Calculated properties

rock-salt NbC (Fm-3m), Pt substituting for Nb, 1 in 27
functional: PBEsol
lattice parameter along the a axis: 4.450 Å
mean dopant–neighbour distance over the 6 closest atoms: 2.204 Å
volumetric strain based on volume per atom: 0.019 %

trigonal ZrIn2F6 (P-3m1, No. 164), thallium substitutional on indium (TlIn), 16.7% Tl
functional: r2SCAN+rVV10
lattice parameter along the a axis: 6.086 Å
cell parameter along the c axis: 4.829 Å
mean dopant–neighbour distance over the 3 closest atoms: 2.791 Å
volumetric strain based on volume per atom: -1.805 %

orthorhombic AlGaSb2 (Pmn21, No. 31)
functional: HSE06
lattice parameter along the a axis: 4.342 Å
length of lattice vector b: 7.512 Å
cell parameter along the c axis: 7.145 Å
mass per unit volume: 4.848 g/cm3
mean nearest-neighbour distance: 2.660 Å
separation of the closest pair of atoms: 2.657 Å

hexagonal Cu2Pt3Ba (P6/mmm, No. 191), lanthanum substitutional on barium (LaBa), 1 in 6
functional: r2SCAN
lattice parameter along the a axis: 5.498 Å
cell parameter along the c axis: 4.106 Å
mean dopant–neighbour distance over the 18 closest atoms: 3.311 Å
volumetric strain based on volume per atom: -0.613 %

tetragonal NaRbS (P4/nmm, No. 129), potassium substitutional on sodium (KNa), 1 in 8
functional: r2SCAN
lattice parameter along the a axis: 4.743 Å
cell parameter along the c axis: 7.611 Å
mean dopant–neighbour distance over the 4 closest atoms: 2.970 Å
volumetric strain based on volume per atom: 2.995 %

trigonal Sn2Pb3MgSe6 (P3m1, No. 156), antimony substitutional on lead (SbPb) (site 2 of 3), 16.7% Sb
functional: r2SCAN
lattice parameter along the a axis: 4.239 Å
cell parameter along the c axis: 20.91 Å
mean dopant–neighbour distance over the 6 closest atoms: 2.920 Å
volumetric strain based on volume per atom: -0.501 %

trigonal Cd2KCsSb2 (P-3m1, No. 164)
functional: r2SCAN
lattice parameter along the a axis: 4.851 Å
cell parameter along the c axis: 11.08 Å

monoclinic AsOF (Cc, No. 9), phosphorus substitutional on arsenic (PAs), 1 in 12
functional: r2SCAN+rVV10
lattice parameter along the a axis: 4.558 Å
length of lattice vector b: 9.163 Å
cell parameter along the c axis: 4.556 Å
mean dopant–neighbour distance over the 3 closest atoms: 1.624 Å
volumetric strain based on volume per atom: -0.199 %

zinc-blende gallium antimonide (F-43m, No. 216), phosphorus substitutional on antimony (PSb), 1 in 16
functional: PBEsol
lattice parameter along the a axis: 6.068 Å
mean dopant–neighbour distance over the 4 closest atoms: 2.414 Å
volumetric strain based on volume per atom: -2.182 %

Ti3AgCu4 (Pmm2), Ni substituting for Ag, 1 in 4
functional: r2SCAN
lattice parameter along the a axis: 2.636 Å
length of lattice vector b: 8.897 Å
cell parameter along the c axis: 4.723 Å
mean dopant–neighbour distance over the 12 closest atoms: 2.642 Å
volumetric strain based on volume per atom: -1.771 %

trigonal CuAg2 (P3m1, No. 156), platinum substitutional on silver (PtAg) (site 6 of 6), 1 in 24
functional: r2SCAN
lattice parameter along the a axis: 2.825 Å
cell parameter along the c axis: 20.08 Å
mean dopant–neighbour distance over the 12 closest atoms: 2.787 Å
volumetric strain based on volume per atom: -0.402 %

MgCu2SiS4 (Pmn21), Ga substituting for Cu, 12.5% Ga
functional: HSE06
lattice parameter along the a axis: 7.502 Å
length of lattice vector b: 6.651 Å
cell parameter along the c axis: 6.245 Å
mean dopant–neighbour distance over the 4 closest atoms: 2.720 Å
volumetric strain based on volume per atom: 2.578 %